Simulation summary

crystal; space group; theory; remark; result
Sr2TaNO3; Cmcm; r2SCAN; without LO-TO splitting; maximum zone-center phonon frequency (no LO-TO splitting) 994 cm-1
Cu3AuI4; P-43m; N12; doubtful; ε(0) 9.9
K4HClBr2; P2/m; PBEsol; -; ε(0) 7.0
BaSrCuZn; R3m; SevenNet-l3i5 (machine-learned potential); -; formation energy from the elements -0.22 eV atom⁻¹